SiO2 on Si3N4, N atom (bonded to 1 H at 1.01 Å and 2 Si at 1.71 to 1.75 Å; 5.1 Å from the defect's centre; 2.9 Å into the amorphous Si3N4 from the other interface) at an N vacancy (charge -1; 5.8 Å into the amorphous Si3N4 from the interface) in a stack by DFT-HSE06 (remark: one small model of the interface; a lower structure may be missing) → q_N (IAO, ground state) -1.03 e
gas-phase abstraction reaction of O atoms with Si(CH3)4 to give Si(CH2)(CH3)3 and OH by transition-state theory with Eckart tunneling on PBE0-D3(BJ)//ωB97X-D3(BJ) → log₁₀ of the rate coefficient in cm³ molecule⁻¹ s⁻¹ at 100 °C in the high-pressure limit -11.3, log₁₀ of the rate coefficient in cm³ molecule⁻¹ s⁻¹ at 200 °C in the high-pressure limit -11.2, log₁₀ of the rate coefficient in cm³ molecule⁻¹ s⁻¹ at 300 °C in the high-pressure limit -11.2, log₁₀ of the rate coefficient in cm³ molecule⁻¹ s⁻¹ at 400 °C in the high-pressure limit -11.1